Task: estimate the DFT-r2SCAN result for ordered K1.5Li0.5CrO4 [P-3m1].
Answer: atomic volume 14.7 Å^3/atom